At the HSE06 level, Os on the Ti site in tetragonal SrTiO3 (charge +3, spin 1/2, about C1 symmetry, nucleus: Sr with 12 O at 2.67 to 2.89 Å, 3.45 Å from the atom with the most spin, mean of 2 alike) (remark: some of the distortion may be the host's own; the isotropic part lacks core polarization) shows an a_iso(⁸⁷Sr) of -0.92 MHz and an axial hyperfine constant b(⁸⁷Sr) (with A∥ = a + 2b) of -0.23 MHz.